monoclinic Mg2Nb2VO8 in C2/c by the RPA on the spins' coupling (on r2SCAN+U's orbitals) => FM stabilisation energy in the random-phase approximation (RPA) -46 meV per magnetic atom
Mg3V2O5 in P21/m by the RPA on the spins' coupling (on r2SCAN+U's orbitals) => FM stabilisation energy in the random-phase approximation (RPA) -339 meV per magnetic atom
orthorhombic AgFe2OF5 in Pmma by the RPA on the spins' coupling (on r2SCAN+U's orbitals) => FM stabilisation energy in the random-phase approximation (RPA) -154 meV per magnetic atom
tetragonal Na2Li2Mn2P2S in I4mm by the RPA on the spins' coupling (on r2SCAN+U's orbitals) => FM stabilisation energy in the random-phase approximation (RPA) -471 meV per magnetic atom